First-principles data

Within r2SCAN+U, barium hexaferrite (BaFe12O19) is found to have a theoretical minimum direct band gap of 2.19 eV.

Ni2Si3O6(CO3)2 in C2/m was studied in HSE, where its average altermagnetic spin splitting (HSE06) equals 0.070 eV.

Within r²SCAN, RhSF in P63mc is found to have a net spin moment of 0.0 Bohr magnetons per atom.

The (100) surface of Hg3Cd4Te6I2 in Cm was studied in r²SCAN, where its surface energy equals 0.2 J m⁻².